Relaxed structures from a DFT study of Ge on Zr's site next to a vacancy of O in ZrO2 (P21/c); on the O site with 3 Zr at a mean 2.09 Å

They can include metastable forms, forms that only their symmetry keeps from distorting, and reference structures, such as a clean host or a free molecule. Many lattices were held, and may come from another functional. Learned potentials proposed many of the starting structures, and made any amorphous part.

A supercell with the defect (1 Ge, 95 O and 47 Zr atoms, charge +1, net moment 1 μB), relaxed in HSE06:
143
Lattice="-4.2917 -10.4497 -5.2508 4.2917 -10.4497 5.2508 -11.1685 5.2249 5.2802" pbc="T T T"
Zr -3.41 -10.266 -3.761
O -4.95 -9.126 -2.767
O -4.499 -6.578 -2.506
O -4.497 -11.807 -2.423
O -2.607 -4.208 -1.861
O -2.599 -14.785 -1.824
O -7.767 -9.564 -1.843
O -2.626 -9.557 -1.848
Zr -6.058 -10.663 -1.507
Zr -6.101 -5.509 -1.533
Zr -8.981 -8.075 -1.085
Zr -3.806 -8.066 -1.11
Zr -3.793 -13.301 -1.047
O -2.105 -17.384 -0.786
O -7.255 -12.151 -0.784
O -2.1 -12.166 -0.769
O -7.27 -6.966 -0.771
O -12.434 -6.912 -0.755
O -2.121 -6.912 -0.783
O -0.218 -19.645 -0.171
O -5.376 -14.421 -0.096
O -0.215 -14.396 -0.119
O -10.539 -9.175 -0.105
O -5.372 -9.184 -0.121
O -0.24 -9.169 -0.13
O -10.539 -3.954 -0.1
O -5.409 -3.984 -0.125
O -0.27 -3.96 -0.1
O -10.084 -6.5 0.143
O -4.931 -6.491 0.126
O -4.929 -11.725 0.166
O 0.195 -1.418 0.248
O -3.01 -3.403 0.653
O -3.04 -13.97 0.82
O -8.191 -8.759 0.796
O -3.044 -8.729 0.797
O -13.362 -3.528 0.814
O -8.202 -3.51 0.81
Zr -1.33 -18.082 1.088
Zr -6.5 -12.841 1.124
Zr -1.34 -12.837 1.095
Zr -11.655 -7.623 1.123
Zr -6.486 -7.616 1.116
Zr -1.341 -7.608 1.098
Zr -11.656 -2.385 1.135
Zr -6.521 -2.369 1.135
Zr -1.245 -2.459 1.248
Zr 0.919 -15.439 1.514
Zr -9.391 -10.229 1.548
Zr -4.242 -10.229 1.539
Zr 0.886 -10.222 1.5
Zr -9.405 -5.008 1.544
Zr -4.223 -4.986 1.521
Zr 0.944 -5.019 1.522
Zr -4.222 0.208 1.531
Zr -4.26 -15.463 1.552
O -2.556 -16.606 1.846
O -2.516 -11.337 1.843
O -2.523 -6.083 1.821
O -2.496 -0.91 1.772
O -7.693 -11.361 1.874
O -12.858 -6.138 1.87
O -7.699 -6.144 1.863
O -7.707 -0.887 1.853
O -0.704 -14.362 2.509
O -5.812 -14.324 2.527
O -10.957 -9.121 2.528
O -5.803 -9.095 2.522
O -0.634 -9.118 2.505
O -10.968 -3.883 2.527
O -5.793 -3.872 2.5
O -5.809 1.34 2.516
O -0.624 -3.895 2.554
O -5.334 -6.541 2.739
O -5.362 -17.021 2.773
O -10.507 -11.83 2.756
O -5.353 -11.783 2.784
O -0.181 -11.818 2.766
O -10.518 -6.568 2.775
O -0.222 -6.567 2.762
O -10.534 -1.334 2.781
O -5.367 -1.33 2.753
O -8.637 -14.755 3.401
O -3.491 -14.794 3.437
O -3.472 -9.55 3.43
O -8.618 -9.532 3.437
O 1.689 -9.501 3.393
O -8.623 -4.306 3.417
O -3.438 -4.271 3.362
O -8.649 0.925 3.434
Zr -1.776 -10.66 3.736
Zr -1.776 -5.453 3.748
Zr -12.089 -5.443 3.74
Zr -6.92 -5.436 3.733
Zr -6.943 -0.194 3.738
Zr -6.928 -15.894 3.751
Zr -12.057 -10.676 3.754
Zr -6.918 -10.669 3.759
Zr -12.085 -0.203 3.763
Zr 0.285 -13.371 4.12
Zr -9.811 -13.289 4.187
Zr -4.68 -13.284 4.172
Zr -4.681 -8.051 4.161
Zr -9.812 -8.049 4.183
Zr 0.465 -8.028 4.177
Zr -9.84 -2.834 4.164
Zr -4.674 -2.82 4.162
Zr -9.88 2.452 4.174
O -2.947 -12.174 4.473
O -8.127 -12.146 4.511
O -8.141 -6.879 4.537
O -2.968 -6.933 4.461
O -8.135 -1.698 4.481
O -1.088 -9.192 5.139
O -6.237 -3.949 5.143
O -6.245 -9.165 5.16
O -10.938 -11.712 5.397
O -5.793 -11.716 5.409
O -0.605 -11.744 5.365
O -10.941 -6.481 5.41
O -5.778 -6.491 5.351
O -0.636 -6.509 5.39
O -10.939 -1.271 5.407
O -5.792 -1.26 5.379
O -3.91 -8.73 6.049
O 1.242 -8.736 6.038
O -9.055 -3.542 6.043
O -3.901 -3.521 6.028
O -9.056 -8.718 6.069
O -9.054 1.687 6.062
Zr -7.357 -2.379 6.333
Zr -7.33 -7.588 6.404
Zr -2.2 -7.63 6.371
Zr -5.123 -10.204 6.81
Zr -5.089 -5.048 6.786
O -8.575 -11.343 7.132
O -3.365 -6.107 7.084
O -8.549 -0.919 7.116
O -8.546 -6.111 7.246
O -6.707 -9.107 7.796
O -6.759 -3.92 7.773
O -6.103 -6.597 7.942
Ge -7.844 -5.079 8.76
